Computed values

Q: What does a mean-field microkinetic model on rev-vdW-DF2 (worse than guessing on published processes) give for thermal ALD of Mo on Mo(110) from MoHCp(CO)3, then CH3CH2I, then H2 (doses: 10 Pa for 2 s then 100 Pa for 10 s then 100 Pa for 10 s, with 5 s purges) (remark: this model missed its lab check; the model has no sink for the precursor's carbon, so any that stays limits growth; no growth of Mo, with solid MoC favoured; that may be false, as this functional puts deposition too far uphill)?
A: The net Mo growth per cycle (200 °C) is 0.00 atoms/nm².

Task: estimate the HSE06 on r2SCAN+rVV10 geometries result for an unsupported 6-cation-layer Hf0.5Zr0.5O2 (001) slab cleaved from the tetragonal P42/nmc phase (planes indexed in a 3.6 × 3.6 × 5.2 Å lattice, alternating hafnium and zirconium planes, NH replacing oxygen at 2 site(s) per 26 Å² on each face) (remark: not checked against measurements; it may have no barrier to the lower form; only metastable).
Answer: surface energy (mean of both faces, relative to the crystal and free NH3 and H2O at 0 K) 2.68 J/m2, energy relative to the bulk monoclinic (P21/c) phase and free NH3 and H2O at 0 K 838.7 meV per cation and energy change from the bare film (per O replaced by NH, taking up NH3 and giving off H2O, negative if favorable) 1.104 eV

Q: What does RPBE//rev-vdW-DF2 give for SiClI_ads → SiI_ads + Cl_ads on silicon-terminated TaSi2(10-12)?
A: The activation barrier from the adsorbed reactant is 0.41 eV.

Task: estimate the r2SCAN + transition-state theory with r2SCAN vibrations result for PtAl2 intermetallic in Fm-3m, no. 225 (no deviation from stoichiometry) (remark: this method missed its lab check on diffusion in compounds; a lower path may exist).
Answer: Arrhenius activation energy at 300 °C of the net-transport (not tracer) diffusivity of Al 1.92 eV, log10 of the net-transport (not tracer) diffusivity of Al in cm²/s at 100 °C -27.3, log10 of the net-transport (not tracer) diffusivity of Al in cm²/s at 300 °C -18.3, log10 of the net-transport (not tracer) diffusivity of Al in cm²/s at 400 °C -15.8, prefactor of the net-transport (not tracer) diffusivity of Al 0.04 cm²/s and activation volume of the net-transport (not tracer) diffusivity of Al -0.50 atomic volumes

Task: estimate the r²SCAN result for an O atom (neighbours In at 2.06 Å (which has 5 O), In at 2.07 Å (6 O), In at 2.12 Å (6 O)) in amorphous In2O3 (defect-free, quenched sample 4) (remark: not checked against measurements; a learned potential made the glass).
Answer: initial-state O 1s binding-energy shift (relative to its element's mean in the defect-free film) -0.53 eV

Q: What does r2SCAN ΔSCF give for an O atom (neighbours Ga at 1.90 Å (which has 4 O), Zn at 1.95 Å (5 O), In at 2.07 Å (4 O); 2.65 Å from the defect) at an O vacancy holding one H (charge +1; as H on metal; the missing O was bonded to 4 In; nearest metals In at 2.2 Å, In at 2.3 Å, In at 2.5 Å, In at 2.5 Å and Ga at 3.5 Å) in InGaZnO4 in a low-density amorphous state at 5.53 g/cm³ (remark: not checked against measurements; a learned potential made the glass; without the cell's charged background, about 0.2 eV higher per unit of positive charge)?
A: The core-level O 1s binding-energy shift (relative to its element's mean in the defect-free film) is 0.43 eV.

Task: estimate the r²SCAN result for a Sr atom occupying a Ga lattice site in zinc-blende GaAs in F-43m, no. 216.
Answer: Bader charge of the Sr atom (defect charge -1) 1.38 e

Q: What does RPBE-D3//r2SCAN+rVV10 give for SiMe3Cl adsorbed on hydroxylated monoclinic HfO2(-111), with 2.3 terminal OH, 2.3 bridging OH and 2.3 H2O per nm² (coverage 0.76 per nm², intact) (remark: not checked against measurements)?
A: The adsorption energy (negative if bound) is -0.56 eV.

Q: What does ωB97X-D3(BJ) give for gaseous InBr⁻ (doublet, anion of: indium monobromide)?
A: The Hirshfeld charge on the In atom is -0.47 e, the Hirshfeld charge on the Br atom is -0.54 e, the Hirshfeld spin population on the In atom is 0.95 and the Hirshfeld spin population on the Br atom is 0.05.

Q: What does optB86b-vdW on r2SCAN geometries give for Pt in solid solution in titanium nitride (Ti2N) in P4_2/mnm, no. 136 (chemical-potential range limited by precipitation of the pure elements or by vacancies forming spontaneously, without other compounds as competing phases) (remark: the same calculation in r2SCAN missed its lab check)?
A: The equilibrium activation energy of diffusion by Ti vacancies, from its most stable site (Ti-rich) is 5.93 eV and the equilibrium activation energy of diffusion by Ti vacancies, from its most stable site (N-rich) is 3.32 eV.

Task: estimate the ωB97M-V//ωB97X-D3(BJ) result for gaseous PdI (name: palladium monoiodide) (remark: not checked against measurements; includes a large, rough spin-orbit shift; a ground state's spin is unsure).
Answer: adiabatic ionization energy 8.65 eV

Task: estimate the r²SCAN result for Zn at the coincidence interface of Rh(111) with Ti-terminated TiN(111) (most stable site, one solute atom per 1.00 nm², matched at 16:13 surface cells, rotated by 13.9°, TiN strained by -0.4% and -0.4%) (remark: an idealized interface, with no sites tried inside the TiN).
Answer: shortest Zn-Rh distance from the solute 2.66 Å, Bader charge of the Zn solute 0.49 e, Hirshfeld magnetic moment of the Zn solute 0.00 μB and Voronoi volume of the Zn solute 14.0 Å³